compound; system; theory; remark; force pulling the departing fragment back (at 154.67 fs) [eV/Å]
fluorinated alpha-Al₂O₃ (0001) with 15.3 bridge-bonded F/nm²; recoil ejection of AlF from the surface, 7.416 eV recoil along the outward surface normal applied to AlF as a unit, bridging ligands included, 3 Al-O, 2 Al-F and 1 F-Al surface bonds, Al 0.84 Å beneath the topmost atom, 1.37 nm² supercell, T = 0 K, single MD trajectory, fragment taken as the kicked atoms with any ligands carried along, less any that detached; r2SCAN molecular dynamics; may be off, as the trajectory didn't conserve energy well; -3.78